First-principles data

Within r²SCAN+rVV10, a single Zn adatom on Ta(110) (remark: this method missed its lab check on metal adatoms) is found to have an adsorption energy referenced to the isolated gas-phase atom (negative if bound) of -2.013 eV.